First-principles data

According to DFT-PBEsol, tetragonal TiPbO3 (+1% biaxial strain in the (001) plane) has a unit-cell parameter a of 3.914 Å, a length of lattice vector c of 4.105 Å, a ρ_calc of 8.003 g/cc, a ⟨d_NN⟩ of 2.007 Å, a minimum distance from O to its nearest neighbors of 1.781 Å and a largest O–ligand distance in the first coordination shell of 1.981 Å. In the lab, unstrained TiPbO3 (P4mm) shows a = 3.896 Å (perovskite cell, c/a 1.063). In the lab, unstrained TiPbO3 (tetragonal, P4mm) shows a density of 7.999 g/cm³ (single crystal).

At the SCAN level, BiSbSe3 [#26] (remark: doubtful) shows a hole effective mass (harmonic mean over directions) of 0.383 mₑ.

At the SCAN level, Fe2BaOS2 [#59] (remark: doubtful: it includes the strain energy of another functional's geometry) shows a formation energy from the elements of -1.49 eV atom⁻¹.

At the PBEsol+D3 level, Ga2AlN3 [Imm2] shows an average electron effective mass of 0.21 mₑ.